First-principles data

Q: What does r2SCAN+rVV10 give for an N atom (in C4H12NSi; bonded to 2 C and Si; accepting an H bond from O) of the adsorbed product of the step O-H* + SiH2(NEt2)2 → O-SiH2(NEt2)* + HNEt2 on Ge(100)-2×1 surface saturated with H–Ge–Ge–OH dimers, all oriented the same way within a row (adsorbed at a surface density of 0.78 × 10¹⁴ per cm²) (remark: the product may have lower forms)?
A: The minimum N–C bond length is 1.47 angstrom, the maximum N–C bond length is 1.48 angstrom, the d_N-Si is 1.75 angstrom, the d(H···A) of the H-bond accepted from O is 1.81 angstrom and the vertical offset Δz from the highest non-H atom of the pre-adsorption surface is 1.7 angstrom.

Q: What does rev-vdW-DF2 with HSE06 band edges give for interstitial Pt in α-Ga2O3 (R-3c) (with the pure elements as reservoirs) (remark: a lower state may be missing; an unsure finite-size correction; the guest may have taken a host atom's site; not checked against measurements)?
A: The ΔH_f (E_F = E_VBM + E_g/2) is 5.01 eV and the most stable charge state with the Fermi level at midgap is 4 e.

Task: estimate the DFT (r2SCAN) result for a Zn atom (bonded to 4 O; 3.73 Å from the defect) at an O vacancy with one H 2.2 Å away (charge -1; as H on metal; the missing O was bonded to 2 Ga and 2 Zn; the metals nearest to the vacant site are Ga at 1.4 Å, Ga at 1.6 Å, Zn at 2.1 Å, Zn at 2.6 Å and Zn at 2.7 Å) in amorphous Ga-Zn mixed oxide with a molar Ga-to-Zn ratio of 1:1 (remark: not checked against measurements; a learned potential made the glass; metals trap two of the electrons; without the cell's charged background, about 0.2 eV higher per unit of positive charge; with the core hole its sign may differ).
Answer: Zn 1s BE shift (initial state only) vs. mean Zn BE of the defect-free film -0.05 eV and initial-state Zn 1s core-level binding energy shift relative to the same atom in the defect-free structure -0.10 eV

Task: estimate the DFT (r2SCAN) result for a Ga atom (bonded to 6 O; 3.94 Å from the defect) at interstitial H (charge -1; as a hydroxyl; nearest metals Zn at 2.2 Å, Ga at 2.6 Å, Ga at 2.7 Å, Ga at 2.8 Å and Ga at 2.9 Å) in amorphous Ga-Zn mixed oxide with a molar Ga-to-Zn ratio of 5:1 (remark: such values missed their lab check; a learned potential made the glass; metals trap two of the electrons; includes a lasting rearrangement of the glass).
Answer: ⁷¹Ga quadrupole coupling constant (C_Q) 21.2 MHz and asymmetry η_Q of the quadrupole coupling tensor 0.42

Q: What does r2SCAN on HSE06 geometries give for Mn replacing Si (Mn_Si) in sinoite (Si2N2O) (charge +1, spin 1, about C1 symmetry, nucleus: O with 1 Si at 1.66 Å and 1 Mn at 1.68 Å, 1.68 Å from the atom with the most spin)?
A: The ¹⁷O quadrupole coupling constant is -4.44 MHz and the Voronoi atomic spin population ρ is 0.026 electrons.

Task: estimate the RPBE on r2SCAN geometries result for Re diffusion via vacancies in C2 Si1 Ti3 (P6_3/mmc) (substitutional on the Si site, paired with V_Si) (remark: the same calculation in r2SCAN missed its lab check).
Answer: activation energy of diffusion at a fixed vacancy concentration 0.94 eV

Task: estimate the r2SCAN+rVV10 on r2SCAN geometries result for one impact of a neutral 25 eV Ar atom on Si(100)-(2×1):H (one H per dimer atom) after exchange of 3.4 H per nm² for F (normal-incidence trajectory, lateral offset 1.44 Å from F (1.5 Å above top) and 1.75 Å from Si (at top), T = 0 K) (remark: not checked against measurements; one trajectory, not a mean).
Answer: energy of the relaxed post-impact slab and all outgoing species at rest, relative to the initial slab plus the isolated projectile 2.10 eV

Task: estimate the DFT (r2SCAN) result for the Ga-H pair (Ga_Mg–H_i) in Mg1 O1 (charge -2, C3v symmetry, atom: the defect's H, with 1 Ga, 3 Mg and 1 O as neighbours).
Answer: on-site force constant along the stiffest axis (all other atoms fixed) 11.2 eV/Å², intermediate principal value of the onsite force-constant tensor Φ_ii (all other atoms clamped) 9.69 eV/Å², smallest eigenvalue of the on-site force-constant matrix with all other atoms held fixed 9.62 eV/Å² and ΔZPE (H − D, harmonic approximation) 89 meV